crystal	space group	method	G [GPa]	modulus of elasticity in tension [GPa]
cubic PdAsS	P2_13	r2SCAN+rVV10	43	115
hexagonal Zr2NTe	P6_3/mmc	r2SCAN meta-GGA	83	209
orthorhombic strontium monoaluminate (SrAl2O4)	Pnma	r2SCAN meta-GGA	111	277
trigonal Ho3P2Se	P-3m1	r2SCAN meta-GGA	63	154
tetragonal LiMgPtAl	P4/nmm	r2SCAN meta-GGA	52	131
orthorhombic Y4SnS2	Cmcm	r2SCAN meta-GGA	40	104
orthorhombic Ag3Sb	Pmmn	r2SCAN meta-GGA	19	54
orthorhombic PdIn6Sn2	Amm2	r2SCAN meta-GGA	12	33
Cu2Pd3Se4	P21/c	DFT (PBEsol)	30	82
tetragonal NaPt4Si4	I422	r2SCAN meta-GGA	50	134
tetragonal ScPd5Sb	P4/mmm	r2SCAN meta-GGA	55	147
orthorhombic YFe4Ge2	Pnnm	r2SCAN meta-GGA	66	166
cubic thallium(I) hexanitrocobaltate(III) (Tl3Co(NO2)6)	Fm-3	r2SCAN+rVV10	14	37
orthorhombic Hf3ZnN	Cmcm	r2SCAN+rVV10	106	262
orthorhombic ZrMoCr	Imma	r2SCAN meta-GGA	55	147
A-site-ordered perovskite NdCu3Mn4O12	-	r2SCAN meta-GGA	115	295